When ordered Hf0.5Zr0.5AsS (C2) is calculated with hybrid DFT (HSE06), the mean density of states in a window of roughly ±0.4 eV centred on EF is 0.128 states/eV per atom.
When Sr2CaPd4In3 (C222) is calculated with HISS, the mean density of states in a window of roughly ±0.4 eV centred on EF is 0.426 states/eV per atom.
When an Ir-for-Rh substitution (site 2 of 2) in La8Rh5Ag (I-4) (1 of 10 replaced) is calculated with rev-vdW-DF2, the mean density of states in a window of roughly ±0.4 eV centred on EF is 0.610 states/eV per atom.
When a neutral native Ge interstitial in Ir3PtGe4 (Pm) (32-atom host supercell) is calculated with DFT-PBEsol, the mean density of states in a window of roughly ±0.4 eV centred on EF is 0.207 states/eV per atom.